Simulation summary

We ran optPBE-vdW on the (100) surface of MnGe4Se5 (I4) (8.7 Å film) (remark: doubtful: it includes the strain energy of another functional's geometry) and found that its surface energy is 0.39 J m-2.
When a (11-20)-oriented ordered PbS0.5Te0.5 surface (R3m, No. 160) (film 10.6 angstroms in thickness) is calculated with hybrid DFT (HSE06), the calculated E_g^dir is 1.858 eV.
When a (0001)-oriented Ta3W4Mo2 surface (P-3m1, No. 164) (film 16.5 angstroms in thickness) is calculated with WC, the density of states N(E) averaged over approximately E_F ± 0.2 eV is 0.674 states/eV per atom.
When Rb2NiBi2 (Cmcm, No. 63) is calculated with mBEEF, the magnetization M is 0.01 Bohr magnetons per atom.